crystal	symmetry	system	theory	remark	result
gas-phase dissociation SiF3(NHMe) → SiF2(NHMe) + F	-	-	ωB97M-V//ωB97X-D3(BJ)	not checked against measurements	0 K bond dissociation energy 7.03 eV
bare AlN(10-10) surface	-	Al atom (bonded to 3 Cl, and to 2 N and Al of the surface) of intact adsorbed AlCl3, 1.08 nm⁻² coverage	r2SCAN+rVV10	at best metastable, as a reacted form is lower	minimum Al–Cl bond length 2.21 Å; longest Al-Cl bond distance 2.41 Å; shortest adsorbate–surface Al–N distance 1.98 Å; d_max(Al–N) to the surface 1.99 Å; Al–Al bond length to the surface 2.44 Å; perpendicular height above the outermost heavy atom of the adsorbate-free substrate 1.3 Å
polar dissociation of an isolated GaCl(NH3) molecule to GaCl⁻ and NH3⁺ by electron impact	-	-	ωB97M-V//ωB97X-D3(BJ)	not checked against measurements	thermodynamic threshold energy at 0 K 10.34 eV
hydrogen transfer from adsorbed CH2NH2 to the Si-terminated HfSi(210) surface (b < c < a setting) to form adsorbed CHNH2	-	-	r2SCAN+rVV10//rev-vdW-DF2	not checked against measurements	energy change of the surface reaction, each species adsorbed on its own -0.24 eV
wurtzite AlN with La on 33.3% of the cation sites	-	(0001) film at -2% biaxial strain, one quasi-random Al32La16N48 cell	HSE06 on r2SCAN+rVV10 geometries	this method missed its lab check	calculated band gap Eg (counting any defect levels) 3.00 eV
hydroxyl-terminated α-Al2O3(0001) at a bridging OH coverage of 15.3 nm⁻²	-	surface O atom (bonded to H and 2 Al, and to Al of the adsorbate; 0.1 Å above the adsorbate-free surface's top heavy atom) beside the adsorbed product of the step O-H* + O-AlMeCl* → (O)2AlCl* + CH4 (earlier: AlMe2Cl monomer binds at O-H and loses Me as CH4), 0.73 nm⁻² coverage	r2SCAN+rVV10	the product may have lower forms	r(O-H) 0.97 Å; minimum O–Al bond length 1.90 Å; longest O-Al bond distance 2.13 Å; O–Al(ads) bond length 1.84 Å
4H-SiC	P63mc	P on Si's site next to interstitial N, 4H polytype, charge +1, spin 1/2, on the quasi-cubic site of Si, about C1 symmetry, nucleus: P with 4 C at 1.73 to 1.82 Å, part of the defect, 1.73 Å from the atom with the most spin	PBEsol on HSE06 geometries	-	local spin population from Voronoi analysis 0.018 electrons
CCN(ads) → C2(ads) + N(ads) on Al-terminated γ-TiAl(110)	-	-	harmonic transition-state theory on rev-vdW-DF2	this method missed its lab check on barriers	lg(k_fwd/s⁻¹) at 200 °C 7.7; lg(k_fwd/s⁻¹) at 300 °C 8.7; lg(k_fwd/s⁻¹) at 400 °C 9.4; log10 kb (s⁻¹ per site, unit coverages) at 300 °C 1.3
amorphous In-Ga-Zn oxide (In:Ga:Zn = 1:3:2)	-	O atom (bonded to 2 Ga and 1 Zn; 3.81 Å from the defect) (the lower in coupling of 2 such) at an O vacancy holding one H (charge -1; as H on metal; the missing O was bonded to 3 Ga; nearest metals Ga at 1.4 Å, In at 2.1 Å, Zn at 2.4 Å, Ga at 3.3 Å and Ga at 3.4 Å)	r2SCAN	such values missed their lab check; a learned potential made the glass; metals trap two of the electrons, and in HSE06 such forms are almost never as stable as charge +1	¹⁷O C_Q -6.20 MHz; asymmetry parameter of the nuclear quadrupole interaction 0.69
gas-phase ligand-exchange reaction SiHCl3 + AlI3 → SiCl3I + AlHI2	-	-	PBE0-D3(BJ)//ωB97X-D3(BJ)	not checked against measurements	enthalpy barrier at 298 K with respect to the free reactants on the singlet potential energy surface 74.3 kJ mol⁻¹
Ti-alloyed polar Pca2₁ HfO2 with Ti on 6.25% of cation sites	-	(001) film, +2% biaxial strain, Hf30Ti2O64 SQS cell, single domain, axis 1 = long axis, axis 3 ∥ P (fluorite reference)	r2SCAN	not checked against measurements	elastic stiffness C44 86 GPa; elastic stiffness C55 46 GPa; elastic stiffness C66 98 GPa
the gas-phase reaction Hf(MeCp)(OiPr)3 → Hf(MeCp)(OH)(OiPr)2 + propene	-	-	PBE0-D3(BJ)	not checked against measurements	reaction enthalpy at 298 K 80.0 kJ mol⁻¹; reaction entropy change at 298 K, 1 bar 194 J/(mol K)
NH3-induced Si–F bond rupture in Si(OH)3-F in aqueous media	-	associative pathway, 3 additional explicit waters, etchant concentration 1 mol/L	DLPNO-CCSD(T)/CBS//B3LYP-D4 plus ωB97M-V/SMD solvation	this method missed its lab check	ΔGRC relative to isolated reactants (T = 25 °C) 21.1 kJ mol⁻¹; relative Gibbs energy of TS1 (Si-N formation, 25 °C, separated reactants taken as zero) 36.8 kJ mol⁻¹; Gibbs free energy of the intermediate (adduct) relative to the separated reactants at 25 °C 21.5 kJ mol⁻¹; Gibbs energy at 25 °C of the second transition state, where the silicon–fluorine bond breaks, referenced to infinitely separated reactants 82.2 kJ mol⁻¹; G_rel of the product complex (25 °C, reference: infinitely separated reactants) 77.5 kJ mol⁻¹
reaction Rh(acac)(cod)* → Rh(cyclo[CH2CH2CHCHCH2CHCHCH])(acac)* + H* on Rh(111) precovered with 10.2 H per nm²	-	1.57 nm² cell, acac: acetylacetonate, cod: 1,5-cyclooctadiene	r2SCAN+rVV10//rev-vdW-DF2	the same calculation in rev-vdW-DF2 missed its lab check on clean surfaces' barriers; the slab's lower magnetic state isn't used	transition-state energy relative to the adsorbed reactant 0.88 eV
amorphous InGaZnO4 (a-InGaZnO4)	-	O atom (neighbours Ga at 1.90 Å (which has 3 O), Ga at 1.94 Å (5 O), Ga at 1.97 Å (4 O); 1.97 Å from the defect) at an O vacancy (charge +1; the missing O was bonded to 2 Ga and 1 Zn; nearest metals Ga at 1.1 Å, Zn at 2.1 Å, Ga at 2.8 Å, Ga at 3.0 Å and Ga at 3.2 Å)	LAK on r2SCAN geometries	a learned potential made the glass; this form is never the stable one in HSE06	s-orbital spin population in the atom's PAW sphere 0.007 electrons; p-electron spin moment of the atom within its PAW sphere 0.071 electrons
GaAs (gallium arsenide)	-	Mo at an interstitial site, charge q = 0, n_def = 1×10²⁰ cm⁻³	HSE06 (partly with r2SCAN force constants) + T-matrix and Boltzmann transport	the same calculation in r2SCAN missed its lab check; from a small supercell, whose images affect the defect strongly	phonon thermal conductivity degradation (T = 300 K) 49 %; additional thermal resistivity at 300 K 21 m K/kW